{"formula": "gas-phase reaction ZnCl(NHEt) → ZnCl + NHEt", "xc": "PBE0-D3(BJ)", "d_reactant(Zn-N), leaving ligand [Å]": 1.794, "total WMBO to the leaving ligand": 0.57, "relaxed bond force constant k_relaxed for the bond that dissociates [N/m]": 305, "Q_Bader(L), L = leaving ligand, reactant geometry [e]": -0.49, "electronic dissociation energy to frozen fragments [kJ/mol]": 311}